First-principles data

formula & case & method & rise of the MoF (at 109.09 fs) [Å] & rise of the MoF (at 132.84 fs) [Å] & rise of the MoF (at 158.99 fs) [Å] & rise of the MoF (at 191.4 fs) [Å] & rise of the MoF (at 230.63 fs) [Å] & rise of the MoF (at 282.94 fs) [Å] \\
\hline
monolayer of MoS2, then modified (S replaced by F: 1.4 per nm²) & recoil ejection of MoF from the surface, kick along the outward normal to the group MoF as a whole with ligands that it shared with its neighbours, which has 5 Mo-S and 2 F-Mo bonds to the surface and whose Mo lies 1.58 Å below the highest atom, 1.40 nm² cell at 0 K, one trajectory after a recoil of 15.72 eV & r²SCAN molecular dynamics & 3.51 & 4.05 & 4.55 & 5.04 & 5.51 & 6.02 \\